{"formula": "Co2TiSi", "sg": "Fm-3m", "case": "(211) surface", "xc": "r2SCAN", "surface energy per unit area [J/m2]": 2.79}
{"formula": "zincblende Ge0.5Si0.5 (3 1 1)", "xc": "r2SCAN", "remark": "may be polar", "surface energy per unit area [J/m2]": 1.53}
{"formula": "CsLaCdTe3", "sg": "Cmcm", "case": "(130) surface", "xc": "r2SCAN+rVV10", "surface energy per unit area [J/m2]": 0.36}
{"formula": "YMnSi2", "sg": "Cmcm", "case": "(010) surface", "xc": "r2SCAN+rVV10", "surface energy per unit area [J/m2]": 1.54}
{"formula": "Mn2TeO6", "sg": "P42/mnm", "case": "(210) surface", "xc": "r2SCAN+rVV10", "surface energy per unit area [J/m2]": 1.05}
{"formula": "MnPt4Cu3", "sg": "I4/mmm", "case": "(001) surface", "xc": "r2SCAN", "surface energy per unit area [J/m2]": 1.91}
{"formula": "Ir32In15SiB32", "sg": "C2/m", "case": "(11-1) surface", "xc": "r2SCAN", "surface energy per unit area [J/m2]": 1.31}
{"formula": "NdGaTe2 (1 0 1)", "sg": "P21/m", "xc": "r2SCAN+rVV10", "surface energy per unit area [J/m2]": 0.60}
{"formula": "Sc4TiCo5 (1 1 0)", "sg": "P4/mmm", "case": "without spin polarization", "xc": "r2SCAN+rVV10", "surface energy per unit area [J/m2]": 2.15}
{"formula": "Gd2Hg (1 0 3)", "sg": "I4/mmm", "xc": "r2SCAN", "surface energy per unit area [J/m2]": 0.93}
{"formula": "Y2CoGe4", "sg": "Amm2", "case": "(113) surface, no spin", "xc": "r2SCAN", "surface energy per unit area [J/m2]": 1.11}
{"formula": "Ti2Ta3Mo4 (2 1 9)", "sg": "I4/mmm", "xc": "LDA", "surface energy per unit area [J/m2]": 3.04}
{"formula": "BaIn6Sn", "sg": "P4/mmm", "case": "(101) surface", "xc": "r2SCAN", "surface energy per unit area [J/m2]": 0.51}
{"formula": "MnPd5S", "sg": "P4/mmm", "case": "(001) surface", "xc": "r2SCAN", "surface energy per unit area [J/m2]": 0.83}
{"formula": "8H-SiC", "sg": "P63mc", "case": "(10-10) surface", "xc": "r2SCAN+rVV10", "surface energy per unit area [J/m2]": 4.02, "expt.": "SiC (phase not stated): mean surface energy 2.8 J/m² (ceramic)"}
{"formula": "LiGe2Te3 (2 0 1)", "sg": "Pnma", "xc": "r2SCAN+rVV10", "remark": "perhaps lowered by a distortion", "surface energy per unit area [J/m2]": 0.34}